First-principles data

NiIn4 (space group Pm-3m, no. 221) by DFT (PBEsol) (remark: without LO-TO splitting) → highest zone-center phonon 284 cm⁻¹
CdSnSiO5 (space group C2/c, no. 15), -1.6% strain applied along the [001] axis by r2SCAN meta-GGA (remark: without LO-TO splitting) → highest zone-center phonon 960 cm⁻¹